r2SCAN+rVV10 run on Ag2BiAsTe4 [P2/m] finished: reflectance (450 nm) = 78 %, reflectance (550 nm) = 76 %, reflectance (633 nm) = 74 %, reflectance (650 nm) = 73 %
r2SCAN meta-GGA run on Ni2PtSi2 [P4/mbm, tetragonal] finished: shear modulus = 61.7 GPa, Young's modulus = 169 GPa, Poisson ratio = 0.37, density = 10.1 g/cm³, hydrostatic bulk modulus = 205 GPa, universal anisotropy index = 0.70
r2SCAN+rVV10 run on Cs4La3BiS8 [R-3m, rhombohedral] finished: distance to the next valence band = 0.22 eV
r2SCAN meta-GGA run on Rh4Pd2Sn2B [I4/mmm, tetragonal] finished: colour CIELAB (L*) = 82, colour CIELAB (a*) = 2, colour CIELAB (b*) = 2, colour CIELAB (C*) = 3